Simulation summary

[r2SCAN meta-GGA] a-GaZnO (Ga:Zn = 2:1), O atom (neighbours Ga at 1.87 Å (which has 4 O), Ga at 1.93 Å (5 O), Zn at 1.94 Å (4 O); 2.36 Å from the defect) at interstitial H (charge -1; as H on metal; nearest metals Ga at 1.5 Å, Zn at 2.2 Å, Ga at 2.7 Å, Ga at 3.2 Å and Zn at 3.7 Å) (remark: such values missed their lab check; a learned potential made the glass; usually not the lowest form at this charge): nuclear quadrupole coupling constant C_Q of ¹⁷O = 3.38 MHz, asymmetry η_Q of the quadrupole coupling tensor = 0.37
[LAK on r2SCAN geometries] a-InGaO (In:Ga = 1:5), O atom (bonded to 2 In and 1 Ga; 2.90 Å from the defect) at an O vacancy holding two H (charge +2; as one H on metal and a hydroxyl; the missing O was bonded to 1 In and 2 Ga; nearest metals Ga at 1.8 Å, Ga at 1.9 Å, In at 2.5 Å, Ga at 3.2 Å and Ga at 3.6 Å) (remark: such values missed their lab check; a learned potential made the glass; the sign means little, as η is near 1): nuclear quadrupole coupling constant C_Q of ¹⁷O = 4.48 MHz
[LAK on r2SCAN geometries] amorphous In-Ga oxide (In:Ga = 2:1), O atom (bonded to 3 In and 1 Ga at 1.95 to 2.43 Å), defect-free, quenched sample 5 (remark: such values missed their lab check; a learned potential made the glass; the sign means little, as η is near 1): nuclear quadrupole coupling constant C_Q of ¹⁷O = -1.92 MHz
[LAK on r2SCAN geometries] a-GaZnO (Ga:Zn = 1:1), O atom (bonded to 2 Ga and 1 Zn at 1.84 to 2.07 Å), melt-quench model no. 7, without defects (remark: such values missed their lab check; a learned potential made the glass): nuclear quadrupole coupling constant C_Q of ¹⁷O = 4.69 MHz
[HSE06 on r2SCAN geometries] a-InZnO (In:Zn = 1:2), O atom (bonded to 2 In and 2 Zn; 3.45 Å from the defect) at an O vacancy holding two H (charge +2; as one H on metal and a hydroxyl; the missing O was bonded to 1 In and 3 Zn; nearest metals Zn at 1.7 Å, In at 1.9 Å, Zn at 2.2 Å, Zn at 2.7 Å and In at 3.3 Å) (remark: such values missed their lab check; a learned potential made the glass): nuclear quadrupole coupling constant C_Q of ¹⁷O = -3.10 MHz
[HSE06 on r2SCAN geometries] a-InGaO (In:Ga = 1:2), O atom (bonded to 3 Ga; 3.51 Å from the defect) at an O vacancy holding one H (charge +1; as H on metal; the missing O was bonded to 1 In and 2 Ga; nearest metals Ga at 1.7 Å, In at 2.2 Å, Ga at 2.4 Å, In at 3.2 Å and Ga at 3.6 Å) (remark: such values missed their lab check; a learned potential made the glass): nuclear quadrupole coupling constant C_Q of ¹⁷O = 5.88 MHz
[LAK on r2SCAN geometries] a-InZnO (In:Zn = 2:1), O atom (bonded to 4 In; 3.95 Å from the defect) at an O vacancy (charge 0; the missing O was bonded to 2 In and 1 Zn; nearest metals In at 1.5 Å, In at 1.9 Å, Zn at 2.1 Å, Zn at 3.6 Å and In at 3.6 Å) (remark: such values missed their lab check; a learned potential made the glass; includes a lasting rearrangement of the glass): nuclear quadrupole coupling constant C_Q of ¹⁷O = 2.48 MHz
[LAK on r2SCAN geometries] a-In–Ga–Zn–O with cation ratio In:Ga:Zn = 1:4:1, O atom (bonded to 3 Ga; 2.84 Å from the defect) at an O vacancy holding one H (charge -1; as H on metal; the missing O was bonded to 1 In, 2 Ga and 1 Zn; nearest metals Ga at 1.7 Å, Zn at 2.1 Å, In at 2.3 Å, Ga at 2.6 Å and Ga at 3.4 Å) (remark: such values missed their lab check; a learned potential made the glass; metals trap two of the electrons, and in HSE06 such forms are almost never as stable as charge +1; includes a lasting rearrangement of the glass): nuclear quadrupole coupling constant C_Q of ¹⁷O = 5.19 MHz
[HSE06 on r2SCAN geometries] amorphous InGaZnO4 quenched at 3 K/ps, O atom (bonded to 1 In and 2 Ga; 2.55 Å from the defect) at an O vacancy with one H 3.6 Å away (charge -1; as H on metal; the missing O was bonded to 2 In and 1 Zn; the metals nearest to the vacant site are Zn at 1.4 Å, Ga at 1.5 Å, In at 2.4 Å, Zn at 2.9 Å and Zn at 3.5 Å) (remark: such values missed their lab check; a learned potential made the glass; metals trap two of the electrons, and in HSE06 such forms are almost never as stable as charge +1): nuclear quadrupole coupling constant C_Q of ¹⁷O = 5.44 MHz
[LAK on r2SCAN geometries] a-In–Ga–Zn–O with cation ratio In:Ga:Zn = 3:2:1, O atom (bonded to 1 In, 1 Ga and 2 Zn at 1.83 to 2.29 Å), melt-quench model no. 3, without defects (remark: such values missed their lab check; a learned potential made the glass): nuclear quadrupole coupling constant C_Q of ¹⁷O = -2.58 MHz
[LAK on r2SCAN geometries] a-In–Ga–Zn–O with cation ratio In:Ga:Zn = 2:3:1, O atom (bonded to 3 In and 1 Zn at 2.01 to 2.17 Å), melt-quench model no. 5, without defects (remark: such values missed their lab check; a learned potential made the glass): nuclear quadrupole coupling constant C_Q of ¹⁷O = 0.90 MHz